Computed values

- tetragonal TiCuAl4 in I4/mmm, no. 139: PET-OMAD-S (machine-learned potential) heat of formation 0.00 eV/atom
- orthorhombic TaW3 in Cmmm, no. 65: PET-MAD-S 1.6 (machine-learned potential) heat of formation -0.04 eV/atom